O vacancy near the interface of a SiO₂ layer on the polar faces of GaN, a-SiO₂/GaN(0001̄) N-face, interface 2, 4.1 Å into the a-SiO₂, site bonded to 2 Si by HISS (remark: one site in one model; the same calculation in HSE06 missed its lab check) → effective correlation energy U for defect charge q = +1 -0.36 eV
reaction Ta(CH₃)₃Cl₂(g) + SiH₄(g) → Ta(SiH₃)(CH₃)₃Cl(g) + HCl(g) by ωB97X-D3(BJ) → entropy of activation at 298 K with respect to the free reactants (singlet channel, 1 bar standard state) -139.8 J/(mol K), ΔZPE‡ (singlet, relative to separated reactants) 0.8 kJ mol⁻¹
tetragonal polymorph of HfO₂ (P42/nmc) with tellurium replacing 6.25% of the host cations, cell and ions relaxed to zero stress, single Hf₃₀Te₂O₆₄ SQS cell by r2SCAN+rVV10 (remark: this method missed its lab check; the tetragonal cell is distorted, and is tetragonal only on average) → relative energy with respect to the ferroelectric Pca2_1 phase 79.6 meV per formula unit
amorphous InGaZnO_x (In/Ga/Zn molar ratio 1/1/4), O atom (bonded to 2 In and 2 Zn; 3.09 Å from the defect) at interstitial H (charge -1; as a hydroxyl; nearest metals Zn at 2.3 Å, In at 2.6 Å, Ga at 2.7 Å, In at 2.8 Å and Ga at 2.8 Å) by r2SCAN meta-GGA (remark: not checked against measurements; a learned potential made the glass; it may ionize in a larger cell; metals trap two of the electrons, and in HSE06 such forms are almost never as stable as charge +1; without the cell's charged background, about 0.2 eV higher per unit of positive charge; with the core hole its sign may differ) → O 1s BE shift (initial state only) vs. mean O BE of the defect-free film 0.56 eV, initial-state ΔBE(O 1s) vs. the same atom without the defect 0.11 eV
Cl substituting for Ti at the metastable form of the coincidence interface of C54 TiSi2(001) with N-terminated wurtzite AlN(000-1), most stable site, one solute atom per 0.79 nm², matched at 4:9 surface cells, rotated by 0.1°, AlN strained by 2.5% and 1.9%, with a the shortest axis and c the longest by r2SCAN meta-GGA (remark: an idealized interface, with no sites tried inside the AlN; the clean interface may be only metastable) → nearest Ti neighbor distance of the Cl solute 2.47 angstrom, nearest Si neighbor distance of the Cl solute 2.50 angstrom, nearest N neighbor distance of the Cl solute 2.72 angstrom, nearest Al neighbor distance of the Cl solute 2.87 angstrom, net Bader charge of the Cl solute -0.76 e, V_Vor(Cl solute) 19.8 Å^3
otherwise H-terminated Si(001)-(2×1) with rebonded SB steps, reaction Si2H5* + H* → SiH2* + SiH4(g) (elimination from an adsorbed fragment; the group's SiH3 leaves with the other site's H) at two neighbouring rebonded atoms at a step's foot (Si-Si2H5 and Si-H), A = 4.73 nm² per surface cell by transition-state theory on RPBE//r2SCAN+rVV10 (remark: not checked against measurements) → log10 k (k in s⁻¹) at 400 °C -7.6, log10 k (k in s⁻¹) at 600 °C -3.1, log10 k (k in s⁻¹) at 800 °C -0.4, log10 k (k in s⁻¹) at 1000 °C 1.5
clean C54 TiSi₂(001) surface, surface Ti atom (bonded to 8 Si, and to Co of the adsorbate; level with the adsorbate-free surface's top heavy atom) beside reacted CoCp(CO)2 (split into C5H5Co (on Si and Ti), CO (on Ti) and CO (on Si and Ti)), coverage = 0.64/nm2 by r2SCAN on r2SCAN+rVV10 geometries (remark: the thin slab distorts; the surface is metastable, as it has a lower form; other products may be lower) → ground-state Bader charge of Ti 1.31 e, final-state Bader charge of Ti, including the core-hole charge 0.91 e
magnesium- and titanium-codoped wurtzite GaN, with 8.33% and 8.33% of cation sites occupied, respectively, (0001)-oriented film at -2% biaxial strain, single Ga₄₀Mg₄Ti₄N₄₈ special quasirandom structure by r2SCAN meta-GGA (remark: not checked against measurements) → lattice parameter a 3.146 angstrom, unit-cell edge c 5.246 angstrom
gas-phase dissociation VCl3(SMe)⁻ → VCl3 + SMe⁻ by ωB97M-V//ωB97X-D3(BJ) (remark: not checked against measurements; far from the other functionals) → dissociation energy at 0 K 3.91 eV
isolated Cu adatom on Cu(100) with in-surface Sn at a concentration of 1/4 ML by r2SCAN+rVV10 (remark: the adatom is partly embedded, or the surface buckles under it; the added element's arrangement is assumed) → nearest-neighbour distance to Cu at the preferred adsorption site 2.34 angstrom, vertical adatom height in the most favourable adsorption site, referenced to the clean surface's outermost atom 1.07 angstrom, net Bader charge at the lowest-energy adsorption site -0.02 e, adatom local spin magnetic moment, magnitude, by Hirshfeld analysis at the energetically most favourable site 0.00 μ_B
Pt/a-HfO₂/Pt junction with (111)-oriented electrodes, O atom (bonded to 3 Hf at 2.08 to 2.53 Å and 1 Pt at 2.12 Å; 2.2 Å into the amorphous HfO2 from the electrode's outer plane) in a stack by r2SCAN ΔSCF (remark: atoms' shifts narrowly missed their lab check; one small model of the interface; the stack has a lower, rebuilt form; the shift's zero is unsure by a few tenths of an eV) → O 1s core-level shift with respect to the mean binding energy in a-HfO₂ 3–5.5 Å from the metal -0.23 eV
H-terminated Si₀.₅Ge₀.₅(100)-(2×1) (one H per dimer atom), Xe atom (no bond to the surface) of reacted XeF2 (split into Xe (with no bond to the surface), F (on Si) and F (on Ge)), coverage = 0.82/nm2 by r2SCAN ΔSCF on r2SCAN+rVV10 geometries (remark: its lab check passed, but had no case like this; one random arrangement of the alloy; other products may be lower) → Xe 3d5/2 binding energy (referenced to the vacuum level of the adsorbate-free surface, calibrated to one measured line) 675.06 eV